Calculated properties

According to SevenNet-l3i5+D3(BJ) (machine-learned potential), Ta2O5 (Pmmn) (+3% biaxial strain in the (001) plane) has a ΔE vs. the undeformed cell of 40.09 meV per atom and a mean in-plane stress σ_∥ (positive = tensile) of 14.22 GPa.
According to r2SCAN+rVV10, SO3 (sulfur trioxide) (P2_1/c, no. 14) (+0.75% biaxial strain in the (001) plane) has a ΔE vs. the undeformed cell of 0.238 meV per atom and a mean in-plane stress σ_∥ (positive = tensile) of 0.389 GPa.
According to rigid-ion Morse (force field), SrTiSi2O7 (Cmcm, no. 63) (+0.75% uniaxial strain along [001]) has a ΔE vs. the undeformed cell of 0.607 meV per atom and a uniaxial stress (+ tensile, − compressive) of 2.063 GPa.
According to rev-vdW-DF2, ordered Ba0.25Sr0.5Ca0.25Se (P2/m, no. 10) (-3% uniaxial strain along [100]) has a ΔE vs. the undeformed cell of 5.407 meV per atom and a uniaxial stress (+ tensile, − compressive) of -1.802 GPa.
According to DFT-LDA, orthorhombic bismuth sulfide (-2.4% uniaxial strain along [001], other dimensions held) has a ΔE vs. the undeformed cell of 3.535 meV per atom and a uniaxial stress (+ tensile, − compressive) of -2.015 GPa.
According to GGA-PBEsol, intermetallic AuSn2 (Pnnm, no. 58) (+4.5% biaxial strain in the (010) plane) (remark: doubtful) has a ΔE vs. the undeformed cell of 9.619 meV per atom.
At the SCAN level, CaIrO3-type magnesium metagermanate (-1% biaxial strain in the (010) plane) shows a ΔE vs. the undeformed cell of 3.291 meV per atom and a mean in-plane stress σ_∥ (positive = tensile) of -5.237 GPa.
At the optB88-vdW level, monoclinic indium monoselenide (C2/m, no. 12) (+1.12% shear strain between [010] and [100]) shows a ΔE vs. the undeformed cell of 0.226 meV per atom and a shear stress τ of 0.231 GPa.
According to MACE-MPA-0 (machine-learned potential), cassiterite (tin dioxide) (-3% uniaxial strain along [001], other dimensions held) has a ΔE vs. the undeformed cell of 13.25 meV per atom and a uniaxial stress (+ tensile, − compressive) of -11.63 GPa.
According to r²SCAN, ordered Ga0.25Al0.75As0.5P0.25Sb0.25 (Pm, no. 6) (+1% biaxial strain in the (001) plane, other dimensions held) has a ΔE vs. the undeformed cell of 2.562 meV per atom and a mean in-plane stress σ_∥ (positive = tensile) of 1.685 GPa.
At the PET-MAD-S 1.6 (machine-learned potential) level, alpha-hafnium (+1% biaxial strain in the (10-10) plane) shows a ΔE vs. the undeformed cell of 2.547 meV per atom and a mean in-plane stress σ_∥ (positive = tensile) of 1.821 GPa.
At the AM05 level, InAlP2 (P-4m2) (+2% biaxial strain in the (001) plane) shows a ΔE vs. the undeformed cell of 5.748 meV per atom and a mean in-plane stress σ_∥ (positive = tensile) of 2.017 GPa.
At the DFT-LDA level, InSbS3 (C2/m, no. 12) (-1% biaxial strain in the (100) plane) shows a ΔE vs. the undeformed cell of 1.579 meV per atom and a mean in-plane stress σ_∥ (positive = tensile) of -1.108 GPa.
According to r²SCAN, Ga2AlP2As (I-4m2) (-2.25% biaxial strain in the (001) plane, other dimensions held) has a ΔE vs. the undeformed cell of 14.01 meV per atom and a mean in-plane stress σ_∥ (positive = tensile) of -4.813 GPa.
According to GGA-PBEsol, rhombohedral double perovskite Ba2BiTaO6 (-1% biaxial strain in the (10-10) plane) has a ΔE vs. the undeformed cell of 1.008 meV per atom and a mean in-plane stress σ_∥ (positive = tensile) of -1.546 GPa.
According to GGA-PBEsol, the barium gold oxide BaAu2O4 (I4_1/a, no. 88) (+2.4% uniaxial strain along [001]) has a ΔE vs. the undeformed cell of 4.203 meV per atom and a uniaxial stress (+ tensile, − compressive) of 3.826 GPa.